First-principles data

Formula	Case	Method	Remark	Surface stress along the cell's 5.21 Å edge (positive if tensile) [N/m]	Surface stress perpendicular to the cell's 5.21 Å edge (positive if tensile) [N/m]	Magnitude of the shear surface stress along the cell's 5.21 Å edge [N/m]
free-standing (100) slab of monoclinic (P21/c) Hf0.5Zr0.5O2 with 6 cation layers	hafnium and zirconium occupying alternate planes, 2 NH3 added to each face of the 27 Å² cell	r2SCAN+rVV10	not checked against measurements	-0.48	0.32	0.00